Calculated properties

crystal  space group  theory  remark  result
HfCu2Se3  P2_1/m  DFT (PBEsol)  -  onset of strong absorption (10 per μm) 1.503 eV; reflectance at 589 nm 41.46 %; refractive index at 589 nm 3.890; extinction coefficient at 589 nm 1.634; refractive index at 193 nm 1.998; extinction coefficient at 193 nm 1.801
K3CsTe2Cl8I4  P-4m2  HSE06 hybrid DFT  -  onset of strong absorption (10 per μm) 2.764 eV; reflectance at 589 nm 16.65 %; refractive index at 589 nm 2.379; extinction coefficient at 589 nm 0.000; refractive index at 193 nm 1.705; extinction coefficient at 193 nm 1.025
Ga2ZnCu2Se2S3  Cm  DFT (PBEsol)  -  onset of strong absorption (10 per μm) 1.976 eV; reflectance at 589 nm 30.79 %; refractive index at 589 nm 3.382; extinction coefficient at 589 nm 0.587; refractive index at 193 nm 2.163; extinction coefficient at 193 nm 2.200
AgScSrTe2Se  Cmc2_1  r2SCAN meta-GGA  -  onset of strong absorption (10 per μm) 1.895 eV; reflectance at 589 nm 34.26 %; refractive index at 589 nm 3.675; extinction coefficient at 589 nm 0.710; refractive index at 193 nm 1.680; extinction coefficient at 193 nm 1.866
wurtz-stannite HgAg2GeS4  Pmn2_1  DFT (PBEsol)  -  onset of strong absorption (10 per μm) 1.864 eV; reflectance at 589 nm 28.37 %; refractive index at 589 nm 3.157; extinction coefficient at 589 nm 0.591; refractive index at 193 nm 2.129; extinction coefficient at 193 nm 1.730
Ti4Hf2SiGeO16  Immm  DFT (PBEsol)  -  onset of strong absorption (10 per μm) 3.035 eV; reflectance at 589 nm 21.61 %; refractive index at 589 nm 2.737; extinction coefficient at 589 nm 0.004; refractive index at 193 nm 2.413; extinction coefficient at 193 nm 1.255
Ga5Al3C6  Pm  r2SCAN meta-GGA  doubtful: two programs disagree under PBEsol  onset of strong absorption (10 per μm) 3.062 eV
AgAlSnSe4  Imma  r2SCAN meta-GGA  -  onset of strong absorption (10 per μm) 2.277 eV; reflectance at 589 nm 26.68 %; refractive index at 589 nm 3.076; extinction coefficient at 589 nm 0.410; refractive index at 193 nm 1.932; extinction coefficient at 193 nm 2.223